Calculated properties

Q: What does optB88-vdW give for rhombohedral Al2Bi3In3P2 (space group R3m, No. 160) (lattice fixed to that of In3Al2P2Sb3)?
A: The calculated VBM–CBM gap is 0.00 eV.

Task: estimate the MACE-MPA-0 (machine-learned potential) result for cubic ScZn2Zr (space group Fm-3m, No. 225).
Answer: G_Hill 45.04 GPa, Young's modulus (Voigt–Reuss–Hill average) 113.1 GPa, C11 105.1 GPa, C12 63.24 GPa, C44 74.72 GPa and isotropic Poisson ratio (VRH) 0.256

Q: What does HSE06+D3(BJ) give for Bi2Cl2I3Br (space group P1)?
A: The lowest zone-center optical phonon frequency (negative if imaginary) is 34.50 cm^-1.

Q: What does DFT-r2SCAN give for LiLuC2O6 (space group R-3) (+1.6% uniaxial strain along [0001])?
A: The static dielectric constant κ is 11.1.